Computed values

| Formula | Space group | Case | Method | Remark | Result |
|---|---|---|---|---|---|
| Co2FeSi | Fm-3m | Al substituting for Si, 1 in 8 | DFT-PBE | - | net spin magnetic moment per cell 43.57 μ_B; maximum site-projected spin moment 2.800 μ_B |
| ScZnAlO₄ | R3m | copper replacing zinc, at a (0001) biaxial strain of -3% (ordered structure's axes), site fraction 1/4 | DFT-r2SCAN | - | net spin magnetic moment per cell 1 μ_B; maximum site-projected spin moment 0.622 μ_B |
| Ti₃ZrO₈ | Pmm2 | neutral oxygen vacancy (site 5 of 6), 48-atom host supercell | DFT-PBEsol | - | net spin magnetic moment per cell 2 μ_B; maximum site-projected spin moment 0.359 μ_B |
| Mg₂VBr₆ | P3̄1m | selenium replacing bromine, 16.7% Se doping | DFT-PBEsol | - | net spin magnetic moment per cell 2 μ_B; maximum site-projected spin moment 2.034 μ_B |
| hexagonal CrSi₂ | - | neutral silicon vacancy, 27-atom host supercell | DFT (LDA) | doubtful | net spin magnetic moment per cell 1.925 μ_B |
| Be₃ZnO₄ | I4̄2m | neutral zinc vacancy, biaxially strained by +0.5% in the (001) plane, cell of 32 atoms | DFT-PBE | - | net spin magnetic moment per cell 2 μ_B; maximum site-projected spin moment 0.288 μ_B |
| InAlPSb | R3m | neutral indium vacancy, 28-atom host supercell | PW91 | doubtful: the moment doesn't fit the electron count, so bands are partly filled on this k-mesh | net spin magnetic moment per cell 1.34 μ_B; maximum site-projected spin moment 0.206 μ_B |
| TiSiC₂ | Cm | arsenic replacing carbon (site 3 of 10), 1/20 substitution | revPBE | - | net spin magnetic moment per cell 0.976 μ_B; maximum site-projected spin moment 0.160 μ_B |